Calculated properties

Ba6Sr5CaMg4 (space group C2/m, No. 12)
functional: DFT (r2SCAN)
mean distance from Sr to its 4 nearest neighbours: 3.783 Å
mean distance from Ca to its 4 nearest neighbours: 4.248 Å